DFT results

According to r²SCAN, Sc3InS6 [R3] has an energy above hull of 45 meV/atom, a cohesive energy of 5.02 eV/atom and a density of 3.42 g/cm³.
At the r2SCAN+U level, epsilon-Fe2O3 shows an energy above hull of 34 meV/atom and a density of 4.97 g/cm³. Measurements on Fe2O3 (hematite, R-3c) find a density of 5.2 g/cm³ (298 K).